Calculated properties

* SnGe7 [Amm2], neutral Ge vacancy (site 3 of 5), 32-atom cell: optB88-vdW average DOS within approximately ±0.4 eV of the Fermi level 0.164 states/eV per atom
* platinum silicide (Pt₂Si) [I4/mmm, No. 139]: PBE average DOS within approximately ±0.2 eV of the Fermi level 0.255 states/eV per atom, mean Fermi velocity ⟨vF⟩ 10.44 10⁵ m/s
* B2 RuTi [Pm-3m], Zn substituting for Ti, 6.25% Zn: r2SCAN average DOS within approximately ±0.4 eV of the Fermi level 0.252 states/eV per atom
* ZrTi2NbN4 [R3m]: PBEsol average DOS within approximately ±0.2 eV of the Fermi level 0.395 states/eV per atom, shear modulus (VRH average) 172.0 GPa, Young's modulus (Voigt–Reuss–Hill average) 432.5 GPa, elastic tensor component C11 503.9 GPa, elastic tensor component C12 166.4 GPa, elastic tensor component C13 212.5 GPa